[r2SCAN] orthorhombic K4Ta2Sb2O11N (Amm2), closely spaced impurity pair: net spin magnetic moment per cell = 2 Bohr magnetons, largest single-site spin moment (m_max) = 0.706 Bohr magnetons
[PBEsol] Pb2ZrRuO6 (I4/m): enthalpy of formation = -1.82 eV/atom
[PET-MAD-S 1.6 (machine-learned potential)] In8Al2P6SbAs3 (Pm): Hill-averaged shear modulus GH = 29.00 GPa, Hill Young's modulus EH = 75.21 GPa, maximum phonon frequency at Γ (simulation cell) = 388.8 1/cm, mixing energy relative to In4AlP3As2 and In4AlP3Sb2 in the R3m structure = -0.342 meV per atom, νH = 0.297, Vickers hardness (empirical model) = 4.379 GPa
[optB88-vdW] tetragonal Fe3Co2Ni (P4/mmm): D(E) averaged from about 0.4 eV below to about 0.4 eV above EF = 1.043 states/eV per atom, spin polarisation near the Fermi level = -70.31 %, largest single-site spin moment (m_max) = 2.740 Bohr magnetons
[PBE] rhombohedral Hf2CuAl3 (R-3m), Si incorporated on the Al sublattice, 1 out of 12: D(E) averaged from about 0.4 eV below to about 0.4 eV above EF = 0.630 states/eV per atom
[LDA] PdCrO2 (C2/m), neutral O vacancy, 32-atom cell (remark: doubtful: the average over energy may be far from the value at the Fermi level itself, and can even change the other way): D(E) averaged from about 0.4 eV below to about 0.4 eV above EF = 0.414 states/eV per atom
[SCC-DFTB (tight binding)] Ag (Fm-3m), (001) surface, 4.0 Å film: D(E) averaged from about 0.2 eV below to about 0.2 eV above EF = 0.376 states/eV per atom
[PET-OMAD-S (machine-learned potential)] rhombohedral CdZn4Te5 (R3m): elastic constant C44 = 18.29 GPa, νH = 0.306, speed of sound (longitudinal, polycrystalline) = 3.581 km/s, S-wave velocity of the polycrystalline material = 1.893 km/s, Debye temperature ΘD from the average sound velocity = 204.6 K
[PET-OMAD-S (machine-learned potential)] tetragonal Pb4SnSe5 (I4/mmm): enthalpy of formation = -0.51 eV/atom
[PBEsol] (001)-oriented MnP-type platinum silicide surface, 15.0 Å thick film: D(E) averaged from about 0.2 eV below to about 0.2 eV above EF = 0.363 states/eV per atom
[r2SCAN] trigonal Sn2SiGe3 (P3m1), In incorporated on the Sn sublattice (next to 4 Sn), 1 out of 12 (remark: doubtful): net spin magnetic moment per cell = 0.000 Bohr magnetons, largest single-site spin moment (m_max) = 0.000 Bohr magnetons
[PBE+D3(BJ)] trigonal WMoS3Se (P3m1), Fe incorporated on the Mo sublattice, 1 out of 4: net spin magnetic moment per cell = 2.001 Bohr magnetons, largest single-site spin moment (m_max) = 1.792 Bohr magnetons
[MACE-MPA-0+D3(BJ) (machine-learned potential)] trigonal Cd3Se2Te (P3m1), As incorporated on the Se sublattice (site 1 of 2), 1 out of 18: substitution energy E_sub = 1.28 eV
[PBEsol] AlCu (P4/mmm), (110) surface, 6.0 Å film: surface energy per unit area = 1.36 J/m^2
[PBE] gallium phosphide, Sb incorporated on the P sublattice, 1 out of 16: length of lattice vector a = 5.548 Å, average bond length at the dopant site (4 nearest neighbors) = 2.592 Å, relative change in volume per atom = 2.358 %
[PBE] orthorhombic TaNi3: enthalpy of formation = -0.36 eV/atom